Calculated properties

PBEsol (partly with r2SCAN force constants) + T-matrix and Boltzmann transport predicts that Ir substituting for C (Ir(C)) in 3C-carborundum (F-43m) (+1 charge state, 1 × 10²⁰ defects per cm³, excluding phonon scattering by free carriers) (remark: the same calculation in r2SCAN missed its lab check on dopants that give free carriers; from a small supercell, whose images affect the defect strongly) has a phonon thermal conductivity at 300 K with the defect's mass mismatch but unchanged force constants of 154 W/(m·K).